Computed values

Ge4S3SeTe4 (P3m1) | r2SCAN+rVV10 | ΔH_f -0.03 eV per atom
TiMn₂Ga (Fm3̄m) | DFT (r2SCAN) (remark: doubtful) | softest optical mode frequency at q = 0 (negative if unstable) 183.2 cm⁻¹
CaSn₂S₃ (I4/mmm) | GLLB-SC | directionally averaged hole effective mass (harmonic mean) 0.108 m_e
germanium diphosphide (GeP₂) (Pa3̄) | rev-vdW-DF2 | average volume per atom 18.5 A^3/atom
Ag2PbBr4 (C2/m), -0.75% biaxial strain in the (010) plane | DFT-PBEsol (remark: doubtful) | a-axis lattice constant 13.32 Å | mean nearest-neighbour distance 2.656 Å | minimum first-shell distance around Pb 3.013 Å | strain along the (010) plane normal 0.751 %
Sr₂PdPtSb₂ (Pc) | DFT (r2SCAN) | ΔH_f -1.06 eV per atom
LuAlNb₂O₈ (Cm) | r2SCAN+D3(BJ) | effective mass of electrons 1.25 m_e
SrCdO₂ (R3̄m) | DFT (r2SCAN) (remark: doubtful) | isotropic average of the lattice thermal conductivity tensor at 300 K 5.703 W/mK | lattice thermal conductivity κ_⊥ (normal to c) at 300 K 6.056 W/mK | κ_ph ∥ c at 300 K 4.996 W/mK | average lattice thermal conductivity of the isotopically pure crystal at 300 K 5.755 W/mK
ZnPt2Si2 (C2/m) | MACE-MPA-0 (machine-learned potential) | ΔH_f -0.50 eV per atom
Pt₂AlGe (Pmc2₁) | PET-OMAD-S (machine-learned potential) | bulk modulus K 157 GPa
TiFeNiAl (F4̄3m) | DFT-PBEsol | softest optical mode frequency at q = 0 (negative if unstable) 220.6 cm⁻¹
La2InGe (P4/mmm) | DFT (r2SCAN) | density 6.816 g/cm^3 | mean nearest-neighbour distance 3.232 Å | a-axis lattice constant 3.990 Å | lattice constant c 7.121 Å | mean distance between the germanium site and the 8 closest atoms 3.224 Å
MgHgTe₂ (I4̄2d), under 2 GPa | DFT-PBEsol (remark: doubtful) | relative permittivity ε_r (electronic contribution, averaged over directions) 8.741 | zero-frequency electronic refractive index (directional average) 2.957
wurtzite beryllium sulfide (P6₃mc), under 4.5 GPa | DFT (r2SCAN) | average volume per atom 13.9 A^3/atom
Lu₃Sb₂S (P3̄m1) | DFT (r2SCAN) | c-axis resistivity–mean free path product 54.05 10⁻¹⁶ Ω m²
Ca₂CdO₃ (P3̄m1) | DFT-PBEsol | average volume per atom 13.3 A^3/atom
VTi₂Se₄Te₂ (C2/m) | r2SCAN+rVV10 | density 5.660 g/cm^3 | mean nearest-neighbour distance 2.563 Å | a-axis lattice constant 6.197 Å | cell length b 10.72 Å | lattice constant c 6.343 Å | lattice parameter β (conventional cell) 91.31 °
Sr2Mg3O5 (Immm), -0.8% uniaxial strain along [001] | DFT (r2SCAN) | E_strain 0.526 meV per atom | σ_uniaxial (tensile > 0) -1.646 GPa
Ir2Rh2Cu (Cm), at 20 GPa | DFT (r2SCAN) (remark: without LO-TO splitting) | top zone-centre optical mode 258 cm⁻¹
Mg3IrGa3Ge2 (P-62m) | DFT (LDA) | ΔH_f -0.34 eV per atom
WSSe (R3m) | PBEsol on HSE06 bands+SOC | mobility of holes parallel to the basal plane at T = 300 K 471.3 cm²/Vs | mobility of holes in the c direction at 300 K 229.0 cm²/Vs | hole mobility at 300 K averaged over directions in the strained plane 471.3 cm²/Vs | 300 K hole mobility in the direction normal to the strained plane 229.0 cm²/Vs
PdTeSe (P2₁/c), under uniaxial strain of +0.8% in the [010] direction | DFT (r2SCAN) | DOS within ~0.4 eV of E_F 0.513 states/eV per atom
CsNaIn2Br4 (P2/m) | DFT (r2SCAN) | ΔH_f -1.35 eV per atom
Y2SiSe (P4/mmm) | DFT-PBEsol | Debye temperature from elastic constants 350.6 K